Within GGA-PBEsol, Ni₆TlAlN₂ (P4/mmm, tetragonal) is found to have a density of states within about 0.4 eV of the Fermi energy of 0.559 states/eV per atom.
L12 yttrium trialuminide (Pm3̄m, cubic) was studied in GGA-PBE, where its density of states within about 0.4 eV of the Fermi energy equals 0.321 states/eV per atom.
A neutral Pt vacancy in HfPtSe2Te2 (P3m1) (24-atom cell) was studied in r2SCAN+rVV10, where its density of states within about 0.4 eV of the Fermi energy equals 0.437 states/eV per atom.
Within GGA-PBEsol, Sn substituting for Ni in pyrite-type NiS2 (Pa-3) (25% Sn) is found to have a density of states within about 0.4 eV of the Fermi energy of 0.680 states/eV per atom.
Within GGA-PBEsol, Ni-site Co (site 1 of 5) in Fe₃PtNi₈ (Pmmm, orthorhombic) (3.12% Co doping) is found to have a density of states within about 0.4 eV of the Fermi energy of 0.865 states/eV per atom, a degree of spin polarisation around EF of -53.47 %, a total spin moment per cell of 57.47 μ_B and a maximum local spin moment of 2.892 μ_B.
B2 AlCo (Pm-3m) was studied in r2SCAN+rVV10, where its density of states within about 0.4 eV of the Fermi energy equals 0.455 states/eV per atom, its Hill-averaged shear modulus GH equals 136.9 GPa, its Hill Young's modulus EH equals 335.2 GPa, its isotropic Poisson ratio (VRH) equals 0.225, its longitudinal sound speed in the polycrystalline material equals 7.768 km s⁻¹ and its polycrystalline transverse sound velocity equals 4.629 km s⁻¹. Measurements on it find a Young's modulus of 300 GPa (B2, 250 K).
ZrIrNi₂Si₄ (Pm, monoclinic) was studied in GGA-PBE, where its density of states within about 0.4 eV of the Fermi energy equals 0.373 states/eV per atom.
N-site C (next to 3 Mo and 3 Ta) in TaMo₃N₄ (P6̄m2, hexagonal) (25% C doping) was studied in r²SCAN, where its density of states within about 0.4 eV of the Fermi energy equals 0.337 states/eV per atom.
Co-site Cu (site 1 of 2) in Fe₄Co₃Ni (P4/mmm, tetragonal) (8.33% Cu doping) was studied in GGA-PBE, where its density of states within about 0.4 eV of the Fermi energy equals 0.930 states/eV per atom, its degree of spin polarisation around EF equals -67.28 %, its total spin moment per cell equals 66.57 μ_B and its maximum local spin moment equals 2.782 μ_B.
Within r²SCAN, Hf3TaNb2N6 (P3m1) is found to have a density of states within about 0.4 eV of the Fermi energy of 0.286 states/eV per atom.
Within BLYP, HfVO₄ (Cmmm, orthorhombic) is found to have a density of states within about 0.4 eV of the Fermi energy of 0.400 states/eV per atom, a degree of spin polarisation around EF of 99.05 % and a maximum local spin moment of 1.002 μ_B.
Ag-site Au (site 1 of 3) in Ag₂CuSn (Pmm2, orthorhombic) (25% Au doping) was studied in LDA, where its density of states within about 0.4 eV of the Fermi energy equals 0.287 states/eV per atom.
Hf substituting for Zr in ZrN (P63/mmc) (25% Hf) was studied in GGA-PBE, where its density of states within about 0.4 eV of the Fermi energy equals 0.290 states/eV per atom.
La-site Ce in AuCu3-type lanthanum tristannide (1 out of 8) was studied in r²SCAN, where its density of states within about 0.4 eV of the Fermi energy equals 0.660 states/eV per atom.
Within GGA-PBEsol, MnP-type PtGe (Pnma) is found to have a density of states within about 0.4 eV of the Fermi energy of 0.268 states/eV per atom.
Zr₆CN₃ (R3, rhombohedral) was studied in RPBE, where its density of states within about 0.4 eV of the Fermi energy equals 0.549 states/eV per atom.
Within r2SCAN+rVV10, Al-site Si (4-fold site) in BaAl₄ (I4/mmm, tetragonal) (2.08% Si doping) is found to have a density of states within about 0.4 eV of the Fermi energy of 0.253 states/eV per atom.
Within GGA-PBE, N-site C (1-fold site) in a sheet of BiMoN₃ (6.67% C doping) (remark: doubtful) is found to have a density of states within about 0.4 eV of the Fermi energy of 0.373 states/eV per atom.
Within rev-vdW-DF2, Se-site As (site 4 of 4) in Hf₃Ta₂S₆Se₄ (P3m1, trigonal) (1 out of 12) is found to have a density of states within about 0.4 eV of the Fermi energy of 0.338 states/eV per atom.
S-site P (next to 1 Mo and 2 W) in WMo₂ReS₈ (Pmm2, orthorhombic) (12.5% P doping) was studied in r²SCAN, where its density of states within about 0.4 eV of the Fermi energy equals 0.363 states/eV per atom.
CoSnO3 (R-3) was studied in GGA-PBE (remark: doubtful), where its density of states within about 0.4 eV of the Fermi energy equals 0.240 states/eV per atom and its degree of spin polarisation around EF equals -96.69 %.
Ga substituting for Si (9-fold site) in HfReSi (P-62m) (11.1% Ga) was studied in BLYP, where its density of states within about 0.4 eV of the Fermi energy equals 0.368 states/eV per atom.
Sn-site Bi (next to 2 Au and 4 Cu) in AuCu₃Sn₄ (P2/m, monoclinic) (1 out of 16) was studied in GGA-PBE, where its density of states within about 0.4 eV of the Fermi energy equals 0.367 states/eV per atom.
Within PBE+D3(BJ), Na₂In₃SnPb₂ (Pmmm, orthorhombic) is found to have a density of states within about 0.4 eV of the Fermi energy of 0.498 states/eV per atom.
silver was studied in WC+SOC, where its density of states within about 0.4 eV of the Fermi energy equals 0.278 states/eV per atom.
Within GGA-PBEsol, AlIn (P4/mmm) is found to have a density of states within about 0.4 eV of the Fermi energy of 0.444 states/eV per atom.
Sn₂Ge₃Si₃ (P3m1, trigonal) was studied in GGA-PBE, where its density of states within about 0.4 eV of the Fermi energy equals 0.070 states/eV per atom.
A neutral W-site vacancy in NbWS₄ (R3m, rhombohedral) (supercell size: 24 atoms) was studied in vdW-DF, where its density of states within about 0.4 eV of the Fermi energy equals 0.662 states/eV per atom.
Within LDA, TaNbC₂ (P4/mmm, tetragonal) is found to have a density of states within about 0.4 eV of the Fermi energy of 0.324 states/eV per atom and a mixing enthalpy with respect to Fm3̄m TaC and Fm3̄m NbC of -3.135 meV per atom.
Within GGA-PBEsol, PtSn₄ (Ccce, orthorhombic) is found to have a density of states within about 0.4 eV of the Fermi energy of 0.379 states/eV per atom.
Within GGA-PBE, Pt substituting for Ru (site 4 of 7) in Ru5Rh (Pmm2) (10% Pt) is found to have a density of states within about 0.4 eV of the Fermi energy of 1.014 states/eV per atom.
WVSe₂Te₂ (P6̄m2, hexagonal) was studied in rVV10, where its density of states within about 0.4 eV of the Fermi energy equals 0.314 states/eV per atom, its degree of spin polarisation around EF equals -25.16 % and its maximum local spin moment equals 0.875 μ_B.